cubic Co₃FeN in Pm3̄m (+1.2% uniaxial strain parallel to [110]) was studied in LDA, where its total magnetic moment per atom equals 1.44 μB/atom.